crystal  space group  system  functional  remark  result
La2Zr2BiSb  Fmm2  -  GGA-PBEsol  -  K0 75 GPa
VBiO3  Pnma  (100) surface, 8.4 Å film  LDA+U  -  E_vac − E_CBM 3.95 eV
HfTaW2Si2  Fmm2  neutral Ta on the W site (Ta_W), 36-atom cell  mBEEF  -  near-Fermi-level density of states (DOS, window half-width ≈ 0.4 eV) 0.642 states/eV per atom
ZnIn2GeO6  R3  neutral He in an interstitial position (He_i), 40-atom cell, from the pure elements  r2SCAN+D3(BJ)+SOC  doubtful: it includes the strain energy of another functional's geometry  E_f 1.27 eV
Ga2Al2S2TeSe3  P1  -  r²SCAN  -  density 4.054 g/cm³; ⟨dNN⟩ 2.313 Å; unit-cell edge length a 6.656 Å; lattice parameter b 6.791 Å; unit cell dimension c 6.802 Å; mean bond length at the Se site for 3-fold coordination 2.454 Å
HfTi2TaN4  Pmm2  neutral Ti-on-Ta antisite, 32-atom cell, from the pure elements  MS2  doubtful: it includes the strain energy of another functional's geometry  E_f -1.09 eV
Cd3Hg2STe4  P1  -  Stillinger-Weber (force field)  without LO-TO splitting  highest phonon wavenumber at q = 0 (without LO–TO splitting) 342 cm⁻¹
Ir3Rh  -  slab cut parallel to the (0001) plane, about 11 Å thick  HSE06  -  theoretical Eg 0.00 eV